Simulation summary

BaMgAu₂Ga(100) slab (I4̄m2), 8.9 Å thick film | HSE06 | theoretical band gap E_g 0.00 eV